Computed values

With vdW-DF2, we obtain for Zr(OEt)4 adsorbed on bare Cu(111) (undissociated, 0.67 molecules/nm²) a shortest bond from adsorbate Zr to surface Cu of 3.15 Å.